compound	space group	method	remark	energy of mixing from Si4Ge3Sn and Si4C3Sn in the P3m1 structure [meV/atom]
trigonal CGe2Si4Sn	#156	MACE-MPA-0 (machine-learned potential)	doubtful: the cell and its end members may not have kept one structure	113.8